Computed values

Calculations on a neutral vacant Se site in ordered Mg0.75Cd0.25Se (space group P-43m, no. 215) with r2SCAN+rVV10 yield a M_tot(with vacancy) − M_tot(pristine) of 0.00 Bohr magnetons.

With the study of a defect (r2SCAN, against HSE06's band edges), we obtain for interstitial Mg in MgO (space group Fm-3m) a mid-gap defect formation energy in the most favourable chemical-potential limit of 5.82 eV and an interstitial formation energy at mid-gap (elemental reference) of 5.82 eV.

Calculations on wurtzite beryllium selenide (space group P63mc, no. 186) with r2SCAN+rVV10 yield a calculated VBM–CBM gap of 3.64 eV. In experiments on BeSe (F-43m), the band gap is 4.0 eV.

Calculations on HgCd4Ga2Se8 (space group I-4m2) with r2SCAN+rVV10 yield a total magnetic moment per atom of 0.00 μB per atom.

With DFT (r2SCAN), we obtain for Gd2Zn (space group I4/mmm) an atomic volume of 26.6 Å³ per atom.

With r2SCAN+rVV10, we obtain for OsSbTe (space group P21/c, no. 14) (elements: metals) a formation energy of the most stable exchange antisite pair of 0.08 eV.

With DFT (r2SCAN), we obtain for Mg3Ga (space group Pm-3m, no. 221) an atomic volume of 20.1 Å³ per atom.

Calculations on BaCa2Ti2O7 (space group I4/mmm, no. 139) with r2SCAN+rVV10 yield a total magnetic moment per atom of 0.00 μB per atom.